a-InGaO (In:Ga = 1:5), O atom (bonded to 3 Ga; 2.67 Å from the defect) at an O vacancy holding one H (charge +1; as H on metal; the missing O was bonded to 3 Ga; nearest metals Ga at 1.5 Å, Ga at 1.9 Å, Ga at 3.4 Å, Ga at 3.6 Å and Ga at 3.6 Å) by r2SCAN (remark: such values missed their lab check; a learned potential made the glass; includes a lasting rearrangement of the glass) -> ¹⁷O NMR quadrupolar coupling parameter C_Q 5.12 MHz, quadrupolar asymmetry parameter ηQ 0.23
a-GaZnO (Ga:Zn = 1:5), O atom (bonded to 3 Zn at 1.89 to 1.92 Å), quenched, defect-free, sample ID 6 by HSE06 on r2SCAN geometries (remark: such values missed their lab check; a learned potential made the glass) -> ¹⁷O NMR quadrupolar coupling parameter C_Q 5.50 MHz
a-InGaO (In:Ga = 3:1), O atom (bonded to 3 In; 3.17 Å from the defect) at an O vacancy holding one H (charge +1; as H on metal; the missing O was bonded to 3 In and 1 Ga; nearest metals In at 2.0 Å, In at 2.1 Å, Ga at 2.1 Å, In at 2.7 Å and Ga at 3.7 Å) by HSE06 on r2SCAN geometries (remark: such values missed their lab check; a learned potential made the glass) -> ¹⁷O NMR quadrupolar coupling parameter C_Q 3.90 MHz
a-GaZnO (Ga:Zn = 5:1), O atom (bonded to 2 Ga and 1 Zn; 2.22 Å from the defect) at an O vacancy holding two H (charge 0; as two H on metals; the missing O was bonded to 3 Ga; nearest metals Ga at 1.7 Å, Ga at 1.9 Å, Ga at 2.1 Å, Zn at 2.9 Å and Ga at 3.0 Å) by LAK on r2SCAN geometries (remark: such values missed their lab check; a learned potential made the glass) -> ¹⁷O NMR quadrupolar coupling parameter C_Q 4.20 MHz
a-InGaO (In:Ga = 1:2), O atom (bonded to 1 In and 2 Ga at 1.87 to 2.09 Å), quenched, defect-free, sample ID 5 by HSE06 on r2SCAN geometries (remark: such values missed their lab check; a learned potential made the glass) -> ¹⁷O NMR quadrupolar coupling parameter C_Q 4.17 MHz
amorphous In-Ga-Zn oxide (In:Ga:Zn = 1:3:2), O atom (bonded to 2 Ga and 2 Zn; 3.34 Å from the defect) at an O vacancy with one H 3.8 Å away (charge -1; as H on metal; the missing O was bonded to 3 Ga; the metals nearest to the vacant site are Ga at 1.4 Å, In at 2.1 Å, Zn at 2.4 Å, Ga at 3.3 Å and Ga at 3.4 Å) by HSE06 on r2SCAN geometries (remark: such values missed their lab check; a learned potential made the glass; metals trap two of the electrons, and in HSE06 such forms are almost never as stable as charge +1) -> ¹⁷O NMR quadrupolar coupling parameter C_Q 3.42 MHz
amorphous In-Ga oxide (In:Ga = 2:1), O atom (bonded to 2 In and 1 Ga; to 2 In and 2 Ga without the defect; 3.29 Å from the defect) at interstitial H (charge -1; as a hydroxyl; nearest metals Ga at 2.4 Å, In at 2.7 Å, In at 2.8 Å, Ga at 2.8 Å and In at 3.0 Å) by r2SCAN (remark: such values missed their lab check; a learned potential made the glass; it may ionize in a larger cell; metals trap two of the electrons, and in HSE06 such forms are almost never as stable as charge +1) -> ¹⁷O NMR quadrupolar coupling parameter C_Q 6.25 MHz, quadrupolar asymmetry parameter ηQ 0.31
a-InGaO (In:Ga = 1:1), O atom (bonded to 2 In and 1 Ga; 2.14 Å from the defect) at two interstitial H from a split H2 (charge 0; as one H on metal and a hydroxyl; the metals nearest to either H are In at 1.8 Å, Ga at 2.3 Å, In at 2.7 Å, In at 2.7 Å and In at 2.8 Å) by r2SCAN (remark: such values missed their lab check; a learned potential made the glass) -> ¹⁷O NMR quadrupolar coupling parameter C_Q 4.02 MHz, quadrupolar asymmetry parameter ηQ 0.48